DFT results

| compound | space group | system | theory | theoretical band gap E<sub>g</sub> [eV] |
|---|---|---|---|---|
| 3R-TaS2 | R3m | +2% biaxial strain in the (0001) plane, other dimensions held | HSEsol | 0.00 |
| GaAlInBP<sub>4</sub> | Pm | - | DSH | 1.34 |